According to PBEsol on HSE06 geometries, a vacancy of O in rutile SnO2 (P42/mnm) (charge +1, spin 1/2, about C2v symmetry, nucleus: Sn with 6 O at 2.05 to 2.12 Å, 3.71 Å from the atom with the most spin) (remark: the isotropic part lacks core polarization) has a Fermi contact term of the ¹¹⁹Sn hyperfine interaction of -721 MHz and an axial component b of the tin-119 hyperfine tensor (A∥ = A_iso + 2b) of -9.83 MHz.